Simulation summary

Task: estimate the DSH result for a neutral H vacancy (site 1 of 3) in LiYB4H16 [P-42m] (44-atom cell) (remark: doubtful).
Answer: calculated widest gap near the Fermi level 4.351 eV

Task: estimate the r²SCAN+D3(BJ)-ATM result for the (100) surface of Na2CdTiO4 [I-4] (5.1 Å film).
Answer: ionization potential 5.25 eV

Q: What does PET-MAD-S 1.6 (machine-learned potential) give for N-site C (next to 4 Ti and 2 W) in W₂Ti₂N₃ [I4/mmm] (sublattice concentration 1/15)?
A: The substitution energy is 1.23 eV.

Q: What does rev-vdW-DF2 give for a sheet of beta-TeI [C2/m] (1 layer)?
A: The ionization potential is 5.96 eV.

Task: estimate the MS-B86bl result for a (101) slab of Ag₄Au₅Ge [P4/mmm] (film 5.7 angstroms in thickness).
Answer: work function 4.64 eV

Task: estimate the r²SCAN+D3(BJ)-ATM result for a neutral Se vacancy (site 4 of 5) in a sheet of Ga6Se5S (36-atom cell).
Answer: calculated widest gap near the Fermi level 1.117 eV and calculated gap between filled and empty levels 1.117 eV

Q: What does r²SCAN+rVV10 give for a neutral missing I atom in TiI₂O₇ [Cmc2₁] (40-atom host supercell)?
A: The net spin moment of the cell is 1 μB and the largest spin moment on one atom is 0.332 μB.

Q: What does r²SCAN give for the neutral Sc self-interstitial in Sc₃Y₅ [P4mm] (32-atom host supercell)?
A: The largest shift of a host atom is 2.227 Å.

Task: estimate the PET-OMat-S (machine-learned potential) result for Zn2Sn2NAs3 [P1].
Answer: volume 22.5 Å³/atom

Q: What does r²SCAN give for a (101) slab of Ga₂Sr₃O₆ [I4/mmm] (film 7.6 angstroms in thickness)?
A: The ionization potential is 5.11 eV.

Q: What does HSE give for Ta-site Pb (next to 5 As, 3 P and 3 Ta) in MoTa₃As₄P₄ [Cm] (sublattice concentration 1/9)?
A: The density of states within about 0.4 eV of the Fermi level is 0.268 states/eV per atom.

Task: estimate the WC result for BaAgO2 [P4/mmm].
Answer: density of states within about 0.4 eV of the Fermi level 0.294 states/eV per atom

Q: What does GGA-PBEsol give for Cu-site Ge (site 2 of 2) in enargite-type Cu₃SbS₄ (sublattice concentration 1/12)?
A: The substitution energy is 0.25 eV.

Q: What does HSE give for a (001) slab of ordered In₀.₅Al₀.₅Se [C2/c] (film 7.4 angstroms in thickness)?
A: The ionization potential is 5.36 eV.

Q: What does PBEsol+DMFT give for Cr substituting for Mn in MnBi2S4 [I41/amd] (1 in 4)?
A: The largest lasting moment of a d shell in the paramagnet is 4.667 μB and the largest instantaneous moment of a d shell is 4.704 μB.

Task: estimate the r²SCAN result for a (11-20) film of IrKF₆ (thickness t ≈ 8 Å (ordered-cell indices), Cl substitution at the outermost F sites).
Answer: largest spin moment on one atom 1.194 μB

Task: estimate the r²SCAN+D3(BJ) result for a (112̄0) slab of ZnMg₅ [P6̄m2] (film 9.4 angstroms in thickness) (remark: doubtful: it includes the strain energy of another functional's geometry).
Answer: surface energy 0.92 J/m2

Q: What does r²SCAN+D3(BJ) give for As substituting for Ge in PdPtGe [P63mc] (1 in 12)?
A: The density of states within about 0.4 eV of the Fermi level is 0.329 states/eV per atom.

Q: What does r²SCAN+rVV10 give for a (001) slab of Co₂Sc₅ [C2/c] (film 6.3 angstroms in thickness)?
A: The work function is 3.37 eV.

Task: estimate the PET-MAD-S 1.6 (machine-learned potential) result for MoTa₄ [R3̄m].
Answer: elastic constant C44 58.18 GPa, Poisson's ratio (Hill average) 0.324, longitudinal speed of sound in a polycrystal 3.902 km/s, transverse speed of sound in a polycrystal 1.993 km/s and elastic Debye temperature 255.5 K

Q: What does HSE06+D3(BJ) give for a neutral missing S atom (site 5 of 8) in VWTa₂S₈ [P3m1] (pure-element reservoirs, 36-atom supercell) (remark: doubtful: it includes the strain energy of another functional's geometry)?
A: The formation energy is 1.36 eV.

Task: estimate the AM05 result for neutral antisite La on the Mg sublattice in PtLaMgGe₂ [I4̄m2] (pure-element reservoirs, 25-atom supercell) (remark: doubtful: it includes the strain energy of another functional's geometry).
Answer: formation energy 1.08 eV

Q: What does r²SCAN give for a neutral N-on-C antisite (site 2 of 2) in Tl2CN2 [P-1] (30-atom cell)?
A: The mean outward shift of the defect site's first shell of neighbours is -0.054 Å and the largest shift of a host atom is 0.345 Å.

Q: What does r²SCAN give for a neutral missing Cr atom (next to 8 Cr) in Cr₅V₃ [Im3̄m] (32-atom host supercell)?
A: The mean outward shift of the defect site's first shell of neighbours is -0.029 Å and the largest shift of a host atom is 0.029 Å.